DFT results

Task: estimate the RPBE on r²SCAN geometries result for W diffusion by exchange with a vacancy in OsAl (Pm$\bar{3}$m, #221) (Al-site species + V_Al pair, chemical-potential range cut off by elemental precipitation or spontaneous vacancies, stability against other compounds not imposed) (remark: the same calculation in r2SCAN missed its lab check; diffusion in real samples may be far faster).
Answer: activation energy of diffusion with equilibrium vacancies (Os-rich) 7.15 eV and activation energy of diffusion with equilibrium vacancies (Al-rich) 7.88 eV

Q: What does rev-vdW-DF2 give for Nb in place of one Co atom 1.9 Å below the Co/Si-terminated CoSi2(110) surface (Nb relaxes off the site)?
A: The height of Nb above the clean surface's top atoms is -0.87 Å, the displacement of Nb from the lattice site is 1.06 Å, the distance from Nb to the nearest Si is 2.60 Å, the Bader charge of Nb is 0.81 e and the largest displacement of a host atom is 1.11 Å.

Task: estimate the ωB97M-V//ωB97X-D3(BJ) result for the gas-phase dissociation Sc(OH)(OiPr)2⁻ → Sc(OH)(OiPr)⁻ + OiPr (remark: not checked against measurements).
Answer: dissociation energy at 0 K 4.48 eV

Q: What does r²SCAN with semicore states give for an In atom (bonded to 6 O at 2.12 to 2.33 Å) in a-InGaZnO (In:Ga:Zn = 2:1:2) (pristine structure from quench run 5) (remark: such values missed their lab check, which had only other elements; a learned potential made the glass)?
A: The quadrupole coupling C_Q of ¹¹⁵In is -220 MHz.

Q: What does HSE06 give for a C–Sr defect pair ($\mathrm{C_{O}}$–$\mathrm{Sr_{Hf}}$) in ordered Hf$_{0.5}$Zr$_{0.5}$O$_2$ (Pc, #7) (chemically ordered alloy, most stable configuration at every charge state) (remark: the supercell may bias an open shell's anisotropy; not checked against measurements)?
A: The slope of the formation energy with tensile biaxial strain in the (001) plane (charge -1, Fermi level at the valence band top) is -234 meV/% and the slope of the formation energy with tensile strain under uniaxial stress along [100] (charge -1, Fermi level at the valence band top) is -77 meV/%.

Task: estimate the r²SCAN ΔSCF result for an O atom (neighbours Ga at 1.81 Å (which has 4 O), Ga at 1.88 Å (5 O), In at 2.10 Å (6 O); 3.45 Å from the defect) at an O vacancy holding one H (charge +1; as H on metal; the missing O was bonded to 3 In and 1 Ga; nearest metals In at 2.1 Å, In at 2.3 Å, In at 2.3 Å, Ga at 2.4 Å and Ga at 3.7 Å) in a-InGaZnO (In:Ga:Zn = 3:2:1) (remark: not checked against measurements; a learned potential made the glass; without the cell's charged background, about 0.2 eV higher per unit of positive charge).
Answer: core-level O 1s binding-energy shift (relative to its element's mean in the defect-free film) -0.79 eV

Task: estimate the HSE06 result for a Ta–Zr defect pair ($\mathrm{Ta_{Hf}}$–$\mathrm{Zr_{Hf}}$) in ferroelectric orthorhombic hafnium(IV) oxide (charge 0, spin 1/2, about C1 symmetry, nucleus: Ta with 7 O at 2.02 to 2.26 Å, part of the defect and with the most spin) (remark: transition-metal guests' couplings missed their lab check; the electron may be partly the host's own; the orbital term is left out, and may be large; the isotropic part lacks core polarization; in a test radical the isotropic part was over 25% off the all-electron value).
Answer: axial ¹⁸¹Ta hyperfine coupling b (A∥ = a + 2b) -75.2 MHz

Task: estimate the r²SCAN with HSE06 band edges result for a Rh dopant on a Be site in wurtzite beryllium monoxide.
Answer: zero phonon line (hole capture at charge -1) 5.47 eV, relaxation energy (hole capture at charge -1) 1.02 eV, mean phonon energy (hole capture at charge -1) 104 meV, lower bound on the Huang Rhys factor (hole capture at charge -1) 9.8, classical barrier to nonradiative capture (hole capture at charge -1) 4.86 eV and emission width at 300 K (hole capture at charge -1) 0.78 eV

Task: estimate the r2SCAN result for an O atom (bonded to 2 In and 2 Zn; 3.06 Å from the defect) at interstitial H (charge -1; as H on metal; nearest metals In at 1.9 Å, In at 1.9 Å, Ga at 3.2 Å, Ga at 3.3 Å and Ga at 3.3 Å) in a-InGaZnO (In:Ga:Zn = 3:1:1) (remark: such values missed their lab check; a learned potential made the glass; usually not the lowest form at this charge; the sign means little, as η is near 1).
Answer: quadrupole coupling C_Q of ¹⁷O 2.90 MHz and field-gradient asymmetry η 0.90

Task: estimate the BEEF-vdW on rescaled rev-vdW-DF2 geometries result for Co substituting for one Ru atom at a depth of 2.3 Å in Ru(10$\bar{1}$1) (remark: the same calculation in rev-vdW-DF2 missed its lab check on pure metals; its moment differs between functionals, so its structure may too; a lower magnetic state may have been missed; reference state: a lower magnetic state may have been missed).
Answer: segregation energy (from the like site 4.4 Å deep, negative if this site is favored) 0.06 eV

Q: What does r²SCAN+rVV10//rev-vdW-DF2 give for the reaction AlH3(N(CH3)3)* → AlH2(N(CH3)3)* + H* on Al-terminated Al3Ta(110) precovered with 7.2 Cl per nm² (in-plane cell area 1.4 nm²) (remark: the same calculation in rev-vdW-DF2 missed its lab check on clean surfaces' barriers; the layer has a lower arrangement that the search missed; the surface itself rearranges; may include a further rebuilding of the surface; the clean surface's value is doubtful)?
A: The energy of the transition state less that on the clean surface, both relative to the gas is -0.03 eV.

Task: estimate the collision-limit rate theory on PW6B95-D3(BJ)//ωB97X-D3(BJ) result for the gas-phase ligand-exchange reaction WH(O)2Cl + BH3 → WH2(O)2 + BH2Cl (remark: not checked against measurements; no saddle was found, and the real rate may be far lower; the pair may be trapped as a complex).
Answer: log10 of an upper bound on the rate constant in cm³ molecule⁻¹ s⁻¹ (100 °C, high-pressure limit) -16.5, log10 of an upper bound on the rate constant in cm³ molecule⁻¹ s⁻¹ (200 °C, high-pressure limit) -14.9, log10 of an upper bound on the rate constant in cm³ molecule⁻¹ s⁻¹ (300 °C, high-pressure limit) -13.9 and log10 of an upper bound on the rate constant in cm³ molecule⁻¹ s⁻¹ (400 °C, high-pressure limit) -13.1

Task: estimate the B3LYP-D4/C-PCM result for the first intermediate in the aqueous cleavage of the Si-N bond of Si(NHSiH3)(OH)2-NHSiH3 (a cluster model of silicon nitride) by OH⁻ with N(CH3)4⁺ (3 further explicit waters, etchant at 1 mol/L, its parts already together, associative path; at this point: adduct).
Answer: Si-N distance (bond to the leaving group) 1.767 Å

Q: What does HSE06 give for a vanadium dopant on a Hf site in hafnium(IV) silicate (HfSiO$_4$) (I4$_1$/amd, #141) (charge 0, spin 1/2, about D2d symmetry, nucleus: V with 8 O at 2.05 to 2.17 Å, part of the defect and with the most spin) (remark: transition-metal guests' couplings missed their lab check; the orbital term is left out, and may be large)?
A: The principal ⁵¹V hyperfine value (smallest in size) is -39.3 MHz, the principal ⁵¹V hyperfine value (middle in size) is -39.3 MHz, the principal ⁵¹V hyperfine value (largest in size) is -372 MHz and the core-polarization part of the isotropic ⁵¹V hyperfine coupling is -274 MHz.

Q: What does rev-vdW-DF2//r²SCAN+rVV10 give for the reaction Zr* + 4 F* + 3 H2(g) → Zr vacancy + ZrH3F(g) + 3 HF(g) at a top Zr atom (originally bonded to 6 F) on non-crystalline ZrF$_4$ (surface area of 1.39 nm² per cell) (remark: r2SCAN+rVV10 missed its lab check on which materials etch; one site of one small amorphous model)?
A: The overall reaction energy per atom removed is 9.39 eV.

Task: estimate the r2SCAN result for W diffusion by exchange with a vacancy in niobium diboride (NbB$_2$) (P6/mmm, #191) (Nb-site substitutional–vacancy pair, vacancy also on the Nb site) (remark: not checked against measurements; the ideal crystal is unstable in this method).
Answer: solute-vacancy binding energy (positive if they attract) 0.16 eV